Simulation summary

SnSiGe8C2 (space group Cm) (-1.6% biaxial strain in the (010) plane) was studied in r²SCAN+rVV10, where its theoretical electronic band gap equals 0.00 eV.